Simulation summary

crystal  symmetry  system  functional  result  lab value
Hf2TiN2  R-3m  -  rev-vdW-DF2  formation energy -1.6 eV/atom  -
LaAgPt2Zn2  Cccm  -  HSE06 hybrid DFT  formation energy -0.7 eV/atom  -
CdAs2  I4122  -  AM05  theoretical band gap 0.4 eV  band gap 1.0 eV (298 K)
SrAu2AgZn2  C2/m  -  r2SCAN+D3(BJ)  volume 20 Å³/atom  -
Cu2CaGeTe4  I-42m  -  HSE03  volume 31 Å³/atom  -
MnWO4  P-1  on the lattice of CuWO4  DFT (PBEsol)  lowest optical phonon at the zone centre (negative if imaginary) 87.12 cm⁻¹  -
orthorhombic FeS2  -  -0.75% biaxial strain in the (001) plane  HSEsol  theoretical band gap 2.3 eV  -
Sr2Ca2Mg2SbAsP2  Cm  -  SOGGA  volume 26 Å³/atom  -